{"formula": "SiH3 adlayer on the Si-terminated HfSi(210) surface (b < c < a)", "case": "in-plane cell area 1.07 nm²", "xc": "rev-vdW-DF2", "remark": "at best metastable in rev-vdW-DF2", "work function Φ at 7.5 nm⁻² [eV]": 4.57, "mean net charge per adsorbate from Bader analysis, coverage 7.5 per nm² [e]": -0.31, "work function Φ at 9.4 nm⁻² [eV]": 4.68, "mean net charge per adsorbate from Bader analysis, coverage 9.4 per nm² [e]": -0.27}
{"formula": "bixbyite In2O3", "sg": "Ia-3", "case": "Fe on In's site, charge +2, spin 3/2, on the In site with 6 O at a mean 2.18 Å, about S6 symmetry, nucleus: In with 6 O at 2.13 to 2.23 Å, 6.35 Å from the atom with the most spin, mean of 6 alike", "xc": "DD-PBE0 on HSE06 geometries", "remark": "the isotropic part lacks core polarization", "¹¹⁵In isotropic hyperfine constant [MHz]": 0.92, "anisotropic ¹¹⁵In hyperfine interaction constant b (A∥ = a + 2b) [MHz]": 0.07}
{"formula": "h-BN-like AlN with 16.7% In substitution on the cation sublattice, layers constrained to be planar", "case": "lattice-matched in plane to wurtzite (0001), biaxially strained by 0%, one SQS supercell (Al40In8N48)", "xc": "r2SCAN+rVV10", "remark": "not checked against measurements", "energy difference from the wurtzite film, E − E_film(wurtzite) [meV per formula unit]": 508.9}
{"formula": "the reaction Ru(acac)2(CO)2* → Ru(acac)(CO)2* + acac* on Al-terminated RuAl(100)", "case": "acac: acetylacetonate", "xc": "harmonic transition-state theory on RPBE//rev-vdW-DF2", "log10(k_1/s⁻¹), forward step, T = 200 °C": 11.9, "log10(k_1/s⁻¹), forward step, T = 300 °C": 12.4, "log10(k_1/s⁻¹), forward step, T = 400 °C": 12.8, "common logarithm of the rate constant of the back reaction in s⁻¹ per site, at 300 °C and unit coverages": -9.4, "log10 of the probability of reaction per surface impingement from the gas at 300 °C": 0.0}
{"formula": "clean ruthenium (0001) surface", "case": "(cyclopentadienyl)tris(dimethylamido)hafnium adsorbed on a full inhibitor layer of butanal (bound by butanal → C4H7O* + ½ H2; 3.8 per nm²), surface cell area 1.57 nm², p = 10 Pa", "xc": "transition-state theory on optB88-vdW//r2SCAN+rVV10", "remark": "not checked against measurements; with estimated vibrations", "log10 of the equilibrium site occupancy (fraction of sites) by the intact molecule at 250 °C, neglecting reactions": -6.9}
{"formula": "gas-phase reaction Hf(CH2Ph)(NMe2)3 → Hf(NMe2)3 + CH2Ph", "xc": "PBE0-D3(BJ)", "remark": "not checked against measurements", "bond dissociation energy at 298 K (as an enthalpy) [kJ mol⁻¹]": 288.5, "entropy of reaction at 298 K and 1 bar [J/(mol K)]": 193}
{"formula": "Si(110) slab with H atoms on the remaining surface sites", "case": "band of the Si-B stretch of BH2 bonded to Si (mixed with the motion of the slab's own bonds; one mode per cell) at the reacting site after the step BH3(g) → BH2* + H* (at two bonded surface atoms (bare Si and bare Si)), in-plane cell area of 1.3 nm²", "xc": "r2SCAN+rVV10", "remark": "not checked against measurements; this method's intensities are noisy on Si and Ge, and weak ones by twofold or more; the product may have lower forms", "per-cell infrared absorption intensity for light polarized normal to the surface [km/mol]": 1.2}
{"formula": "SiFCH3(ads) → CH3(ads) + SiF(ads) on Mo(110)", "xc": "RPBE//rev-vdW-DF2", "activation barrier relative to the adsorbed reactant [eV]": 0.37}
{"formula": "non-polar orthorhombic (Pbcn) HfO2 with Al on 6.25% of the cation sites, Ce on 3.12% of the cation sites and compensating vacancies on 1.56% of the O sites", "case": "stress-free, one quasi-random Hf29Al2CeO63 cell", "xc": "r2SCAN+rVV10", "average Bader charge of Al [e]": 2.59, "average Bader charge of Hf [e]": 2.73, "average Bader charge of Ce [e]": 2.41, "average Bader charge of O [e]": -1.38}
{"formula": "W(C6H6)2 adsorbed on the W (110) facet", "xc": "optB88-vdW//rev-vdW-DF2", "remark": "the same calculation in rev-vdW-DF2 missed its lab check on binding energies", "Gibbs free energy change on adsorption (harmonic) at 200 °C and 10 Pa [eV]": -0.58, "Gibbs free energy change on adsorption (harmonic) at 300 °C and 10 Pa [eV]": -0.33, "Gibbs free energy change on adsorption (harmonic) at 400 °C and 10 Pa [eV]": -0.09}
{"formula": "amorphous SiO2 with 4.1 OH/nm²", "case": "reaction O-H* + Hf(MeCp)2Me(OMe) → O-Hf(MeCp)2Me* + MeOH (Hf(MeCp)2Me(OMe) = methoxo(methyl)bis(methylcyclopentadienyl)hafnium) at a full inhibitor layer of (dimethylamino)trimethylsilane (bound by SiMe3(NMe2) + H* → SiC3H9* + C2H7N; 2.8 per nm²), surface cell area 1.45 nm², p = 10 Pa", "xc": "transition-state theory on ωB97M-V//r2SCAN+rVV10", "remark": "not checked against measurements; a higher saddle may lie on the way; a spectator ligand has slipped on or left its metal; one patch of a glass that a learned potential made; the slab has a lower form; with estimated vibrations", "base-10 logarithm of the reverse rate coefficient in s⁻¹ at 250 °C": 11.8}
{"formula": "SiF4/a-HfO2 with 6.7 surface OH groups per nm²", "case": "molecular adsorption, coverage 0.84 nm⁻²", "xc": "RPBE-D3//r2SCAN+rVV10", "remark": "not checked against measurements; one small patch, and a learned potential made the glass", "E_slab+ads − E_slab − E_ads,free [eV]": -0.82}